Simulation summary

Q: What does r2SCAN give for Co substituting for Si at the coincidence interface of C54 TiSi2(001) with Ti-terminated TiN(111) (one solute atom per 1.38 nm², matched at 7:19 surface cells, rotated by 4.2°, TiN strained by -3.1% and -3.6%, with a the shortest axis and c the longest) (remark: not checked against measurements; an idealized interface, with no sites tried inside the TiN; may depend strongly on the coverage; the host has moments that may be an artifact; the interface was relaxed in a higher electronic state; the solute relaxes over 1 Å off that site)?
A: The E_seg at the most stable segregation site, relative to a substitutional site in bulk TiSi₂ (negative if bound) is -1.74 eV.